crystal & space group & method & computed smallest direct gap [eV] \\
\hline
Li3As & Fm-3m, #225 & DFT (LDA) & 2.671 \\